We ran HSE06 on r2SCAN geometries on an In atom (bonded to 5 O at 2.09 to 2.22 Å) (the lower in coupling of 2 such) in amorphous In-Zn-O with In:Zn = 1:2 (no defects, quench #7) (remark: such values missed their lab check, which had only other elements; a learned potential made the glass) and found that its quadrupole coupling C_Q of ¹¹⁵In is 170 MHz.
When an In atom (bonded to 6 O at 2.11 to 2.34 Å) in a-In–Ga–Zn–O with cation ratio In:Ga:Zn = 5:1:6 (no defects, quench #6) is calculated with DFT-r2SCAN (remark: such values missed their lab check, which had only other elements; a learned potential made the glass), the quadrupole coupling C_Q of ¹¹⁵In is -118 MHz and the field-gradient asymmetry η is 0.69.
We ran DFT-r2SCAN on an In atom (bonded to 7 O; to 6 O without the defect; 3.12 Å from the defect) at interstitial H (charge -1; as a hydroxyl; nearest metals Zn at 2.6 Å, In at 2.8 Å, Ga at 2.8 Å, In at 2.8 Å and Zn at 2.9 Å) in amorphous In-Ga-Zn oxide (In:Ga:Zn = 3:1:2) (remark: such values missed their lab check, which had only other elements; a learned potential made the glass; it may ionize in a larger cell; metals trap two of the electrons, and in HSE06 such forms are almost never as stable as charge +1; the sign means little, as η is near 1) and found that its quadrupole coupling C_Q of ¹¹⁵In is 210 MHz and its field-gradient asymmetry η is 0.98.
When an In atom (bonded to 4 O at 2.00 to 2.13 Å) in amorphous In-Zn-O with In:Zn = 5:1 (no defects, quench #4) is calculated with HSE06 on r2SCAN geometries (remark: such values missed their lab check, which had only other elements; a learned potential made the glass; the sign means little, as η is near 1), the quadrupole coupling C_Q of ¹¹⁵In is -216 MHz.
We ran HSE06 on r2SCAN geometries on an In atom (bonded to 6 O at 2.09 to 2.37 Å) (the lower in coupling of 2 such) in am-In<sub>2</sub>O<sub>3</sub> (no defects, quench #7) (remark: such values missed their lab check, which had only other elements; a learned potential made the glass) and found that its quadrupole coupling C_Q of ¹¹⁵In is -252 MHz.
When an In atom (bonded to 6 O at 2.11 to 2.45 Å) in amorphous In-Ga-Zn oxide (In:Ga:Zn = 3:2:1) (defect-free, quenched sample 7) is calculated with DFT-r2SCAN (remark: such values missed their lab check, which had only other elements; a learned potential made the glass), the quadrupole coupling C_Q of ¹¹⁵In is 94 MHz and the field-gradient asymmetry η is 0.41.
We ran HSE06 on r2SCAN geometries on an In atom (bonded to 5 O; to 6 O without the defect; 2.82 Å from the defect) at interstitial H (charge -1; as a hydroxyl; nearest metals In at 2.4 Å, In at 2.6 Å, In at 2.8 Å, In at 2.8 Å and In at 3.5 Å) in amorphous In-Ga-O with In:Ga = 3:1 (remark: such values missed their lab check, which had only other elements; a learned potential made the glass; it may ionize in a larger cell; metals trap two of the electrons, and in HSE06 such forms are almost never as stable as charge +1; includes a lasting rearrangement of the glass) and found that its quadrupole coupling C_Q of ¹¹⁵In is 178 MHz.
When an In atom (with a share of the trapped electrons; neighbours O at 2.08, 2.41, 2.41 and 2.45 Å; nearest metal In at 3.04 Å; 1.54 Å from the defect) at an O vacancy with one H 2.7 Å away (charge -1; as H on metal; the missing O was bonded to 3 In and 1 Zn; the metals nearest to the vacant site are In at 1.5 Å, In at 2.1 Å, Zn at 2.2 Å, In at 2.4 Å and In at 3.7 Å) in amorphous In-Zn-O with In:Zn = 2:1 is calculated with DFT-r2SCAN (remark: such values missed their lab check, which had only other elements; a learned potential made the glass; it may ionize in a larger cell; metals trap two of the electrons, and in HSE06 such forms are almost never as stable as charge +1), the quadrupole coupling C_Q of ¹¹⁵In is -429 MHz and the field-gradient asymmetry η is 0.11.
When an In atom (bonded to 6 O at 2.07 to 2.64 Å) in a-In–Ga–Zn–O with cation ratio In:Ga:Zn = 3:1:1 (no defects, quench #8) is calculated with HSE06 on r2SCAN geometries (remark: such values missed their lab check, which had only other elements; a learned potential made the glass), the quadrupole coupling C_Q of ¹¹⁵In is 224 MHz.
We ran LAK on r2SCAN geometries on an In atom (bonded to 5 O; 3.80 Å from the defect) at interstitial H (charge -1; as H on metal; nearest metals In at 1.8 Å, In at 1.8 Å, Ga at 3.0 Å, Ga at 3.1 Å and In at 3.3 Å) in amorphous In-Ga oxide (In:Ga = 2:1) (remark: such values missed their lab check, which had only other elements; a learned potential made the glass; usually not the lowest form at this charge; the sign means little, as η is near 1) and found that its quadrupole coupling C_Q of ¹¹⁵In is -282 MHz.
When an In atom (bonded to 5 O at 2.05 to 2.20 Å) in a-In–Ga–Zn–O with cation ratio In:Ga:Zn = 2:1:1 (no defects, quench #8) is calculated with HSE06 on r2SCAN geometries (remark: such values missed their lab check, which had only other elements; a learned potential made the glass; the sign means little, as η is near 1), the quadrupole coupling C_Q of ¹¹⁵In is -298 MHz.
When an In atom (bonded to 6 O; 3.82 Å from the defect) at an O vacancy (charge +2; the missing O was bonded to 1 In and 2 Ga; nearest metals Ga at 1.8 Å, In at 2.4 Å, Ga at 2.7 Å, Ga at 3.2 Å and In at 3.6 Å) in a-In–Ga–Zn–O with cation ratio In:Ga:Zn = 1:1:2 is calculated with DFT-r2SCAN (remark: such values missed their lab check, which had only other elements; a learned potential made the glass), the quadrupole coupling C_Q of ¹¹⁵In is 116 MHz and the field-gradient asymmetry η is 0.79.
When an In atom (with a share of the trapped electrons; neighbours O at 2.09, 2.11, 2.17, 2.29 and 2.49 Å; nearest metal In at 2.72 Å; 2.26 Å from the defect) at an O vacancy holding one H (charge -1; as H on metal; the missing O was bonded to 2 In and 2 Zn; nearest metals In at 1.4 Å, In at 2.3 Å, Zn at 2.4 Å, Zn at 3.1 Å and Zn at 3.1 Å) in a-In–Ga–Zn–O with cation ratio In:Ga:Zn = 2:1:3 is calculated with DFT-r2SCAN (remark: such values missed their lab check, which had only other elements; a learned potential made the glass; it may ionize in a larger cell; metals trap two of the electrons, and in HSE06 such forms are almost never as stable as charge +1; the sign means little, as η is near 1), the quadrupole coupling C_Q of ¹¹⁵In is 174 MHz and the field-gradient asymmetry η is 0.87.
We ran HSE06 on r2SCAN geometries on an In atom (bonded to 5 O and 1 H; to 6 O without the defect; 2.42 Å from the defect) at an O vacancy holding one H (charge -1; as H on metal; the missing O was bonded to 3 In and 1 Ga; nearest metals In at 1.6 Å, Ga at 1.7 Å, In at 2.4 Å, In at 2.4 Å and Ga at 3.6 Å) in amorphous In-Ga oxide (In:Ga = 1:1) (remark: such values missed their lab check, which had only other elements; a learned potential made the glass; metals trap two of the electrons, and in HSE06 such forms are almost never as stable as charge +1; the sign means little, as η is near 1) and found that its quadrupole coupling C_Q of ¹¹⁵In is 224 MHz.
We ran LAK on r2SCAN geometries on an In atom (bonded to 5 O; 3.79 Å from the defect) at interstitial H (charge -1; as H on metal; nearest metals Zn at 1.6 Å, Ga at 1.7 Å, Zn at 3.0 Å, Ga at 3.2 Å and In at 3.3 Å) in non-crystalline InGaZnO<sub>4</sub> formed by cooling at 3 kelvin per picosecond (remark: such values missed their lab check, which had only other elements; a learned potential made the glass; usually not the lowest form at this charge) and found that its quadrupole coupling C_Q of ¹¹⁵In is 189 MHz.
We ran HSE06 on r2SCAN geometries on an In atom (bonded to 5 O at 2.05 to 2.46 Å) in a-In–Ga–Zn–O with cation ratio In:Ga:Zn = 1:2:1 (no defects, quench #5) (remark: such values missed their lab check, which had only other elements; a learned potential made the glass) and found that its quadrupole coupling C_Q of ¹¹⁵In is 350 MHz.
We ran LAK on r2SCAN geometries on an In atom (bonded to 6 O; 3.98 Å from the defect) at interstitial H (charge +1; as a hydroxyl; nearest metals Ga at 2.5 Å, In at 2.6 Å, Ga at 2.7 Å, Ga at 2.8 Å and In at 3.2 Å) in amorphous In-Ga-O with In:Ga = 1:2 (remark: such values missed their lab check, which had only other elements; a learned potential made the glass) and found that its quadrupole coupling C_Q of ¹¹⁵In is 350 MHz.
When an In atom (bonded to 6 O at 2.07 to 2.39 Å) in a-In–Ga–Zn–O with cation ratio In:Ga:Zn = 10:1:1 (no defects, quench #7) is calculated with DFT-r2SCAN (remark: such values missed their lab check, which had only other elements; a learned potential made the glass), the quadrupole coupling C_Q of ¹¹⁵In is 260 MHz and the field-gradient asymmetry η is 0.12.
We ran LAK on r2SCAN geometries on an In atom (with a share of the trapped electrons; neighbours O at 2.14, 2.20, 2.21 and 2.38 Å; nearest metal Zn at 2.81 Å; 1.89 Å from the defect) at an O vacancy with one H 2.2 Å away (charge -1; as H on metal; the missing O was bonded to 1 In and 3 Zn; the metals nearest to the vacant site are Zn at 1.6 Å, In at 1.9 Å, Zn at 2.1 Å, Zn at 2.2 Å and Zn at 3.2 Å) in amorphous In-Zn-O with In:Zn = 1:3 (remark: such values missed their lab check, which had only other elements; a learned potential made the glass; the structure isn't a minimum in HSE06; it may ionize in a larger cell; metals trap two of the electrons, and in HSE06 such forms are almost never as stable as charge +1) and found that its quadrupole coupling C_Q of ¹¹⁵In is -245 MHz and its field-gradient asymmetry η is 0.02.
When an In atom (with a share of the trapped electrons; neighbours O at 2.12, 2.15, 2.21 and 2.23 Å; nearest metal In at 2.74 Å; 3.24 Å from the defect) at interstitial H (charge -1; as a hydroxyl; nearest metals Ga at 2.3 Å, Zn at 2.5 Å, Zn at 3.0 Å, In at 3.2 Å and Zn at 3.4 Å) in amorphous In-Ga-Zn oxide (In:Ga:Zn = 1:3:2) is calculated with LAK on r2SCAN geometries (remark: such values missed their lab check, which had only other elements; a learned potential made the glass; metals trap two of the electrons, and in HSE06 such forms are almost never as stable as charge +1; the sign means little, as η is near 1), the quadrupole coupling C_Q of ¹¹⁵In is -127 MHz and the field-gradient asymmetry η is 0.80.
We ran LAK on r2SCAN geometries on an In atom (bonded to 5 O; to 6 O without the defect; 3.53 Å from the defect) at an O vacancy (charge +2; the missing O was bonded to 3 In and 1 Zn; nearest metals In at 2.0 Å, Zn at 2.2 Å, In at 2.4 Å, In at 2.5 Å and In at 3.5 Å) in amorphous In-Zn-O with In:Zn = 1:1 (remark: such values missed their lab check, which had only other elements; a learned potential made the glass; the sign means little, as η is near 1) and found that its quadrupole coupling C_Q of ¹¹⁵In is 184 MHz.
We ran LAK on r2SCAN geometries on an In atom (bonded to 6 O; 3.60 Å from the defect) at an O vacancy (charge +2; the missing O was bonded to 4 In; nearest metals In at 2.2 Å, In at 2.5 Å, In at 2.5 Å, In at 2.6 Å and In at 3.1 Å) in a-In–Ga–Zn–O with cation ratio In:Ga:Zn = 4:1:1 (remark: such values missed their lab check, which had only other elements; a learned potential made the glass; the sign means little, as η is near 1) and found that its quadrupole coupling C_Q of ¹¹⁵In is -139 MHz.
We ran DFT-r2SCAN on an In atom (bonded to 6 O at 2.08 to 2.52 Å) in amorphous In-Zn-O with In:Zn = 1:5 (no defects, quench #5) (remark: such values missed their lab check, which had only other elements; a learned potential made the glass) and found that its quadrupole coupling C_Q of ¹¹⁵In is -184 MHz and its field-gradient asymmetry η is 0.38.
When an In atom (with a share of the trapped electrons; neighbours O at 2.15, 2.18, 2.18 and 2.22 Å; nearest metal In at 2.90 Å; 1.77 Å from the defect) at an O vacancy holding one H (charge -1; as H on metal; the missing O was bonded to 4 In; nearest metals In at 1.7 Å, In at 1.8 Å, In at 2.2 Å, In at 2.4 Å and Zn at 3.2 Å) in a-In–Ga–Zn–O with cation ratio In:Ga:Zn = 5:1:3 is calculated with HSE06 on r2SCAN geometries (remark: such values missed their lab check, which had only other elements; a learned potential made the glass; it may ionize in a larger cell; metals trap two of the electrons, and in HSE06 such forms are almost never as stable as charge +1), the quadrupole coupling C_Q of ¹¹⁵In is 118 MHz and the field-gradient asymmetry η is 0.11.